{"formula": "Li2V7Si4S16", "sg": "P1", "xc": "r2SCAN+rVV10", "bulk modulus [GPa]": 65}
{"formula": "FeSbO4", "sg": "P2/c", "xc": "DFT-HSE06", "largest atomic moment [μB]": 4.06, "magnetisation [T]": 0.00, "lead of parallel spins over the best other order [meV per magnetic atom]": -12}
{"formula": "Ta15SnGeC14", "sg": "P3m1", "xc": "DFT-r2SCAN", "volume [Å³/atom]": 12.0}
{"formula": "kappa-Ga2O3", "sg": "Pna21", "case": "(010) surface", "xc": "DFT-r2SCAN", "ionization energy [eV]": 7.40}
{"formula": "RbPt3In5Ga", "sg": "R-3m", "xc": "r2SCAN+rVV10", "energy of formation [eV/atom]": -0.52}
{"formula": "NaAg2Mg2Ga3S8", "sg": "P-4", "case": "(101) face", "xc": "DFT-r2SCAN", "surface energy [J/m2]": 0.59}
{"formula": "Mn9Cu2Al5", "sg": "R-3m", "xc": "DFT-r2SCAN", "energy of formation [eV/atom]": -0.19}
{"formula": "AlTaO4", "sg": "Cmmm", "xc": "DFT-r2SCAN", "shear modulus [GPa]": 134, "Young's modulus [GPa]": 338}